DFT results

Crystal	Symmetry	System	Theory	Result
ScHfTe4	P2/m	sheet, 3 layers	HSE12	density of states within about 0.2 eV of the Fermi level 0.278 states/eV per atom
Ti3TaRu4(110) slab	P4/mmm	10.9 Å thick film	HSE06	density of states within about 0.2 eV of the Fermi level 0.455 states/eV per atom
MnMoP2(11-20) slab	P6_3/mmc	4.8 Å thick film	HSE06	density of states within about 0.2 eV of the Fermi level 0.210 states/eV per atom; spin polarisation near the Fermi level 20.34 %; largest spin moment on one atom 3.504 μB
Pt4In	-	(100)-cut slab, ~9 Å slab cut parallel to {310} of the cubic parent structure, with Ir occupying the outermost Pt sites	optB86b-vdW	density of states within about 0.2 eV of the Fermi level 1.316 states/eV per atom